Simulation summary

Formula; Space group; System; Method; Result
ordered GaTe₀.₅Se₀.₅; #156; (0001) plane strained biaxially by -0.8%; PBE+D3(BJ); "a-axis lattice constant 3.907 Å; unit-cell edge length c 16.24 Å; calculated density 5.354 g/cm^3; average nearest-neighbor distance 2.512 Å; shortest bond length from Se to its first coordination sphere 2.519 Å; d_max from Se to its first coordination shell 2.519 Å"
Al4O5; Cmcm; -; PBE; formation enthalpy -2.42 eV per atom
Hf₂V₃Ru; #194; -; PBE; "a-axis lattice constant 5.237 Å; unit-cell edge length c 8.247 Å"
MnAuNiIn; #131; -; PET-OMat-S (machine-learned potential); total-energy difference E − E(ordered F-43m) 16.86 meV/atom